formula	case	functional	new As-Si bond length in the product [Å]	new H-Si bond length in the product [Å]
2×1-reconstructed Si(001) with unrebonded SB steps, otherwise H-terminated	reaction AsH3(g) → AsH2* + H* (dissociative adsorption) at two neighbouring atoms of a step's edge (bare Si and bare Si), 4.73 nm² supercell	r2SCAN+rVV10	2.39	1.50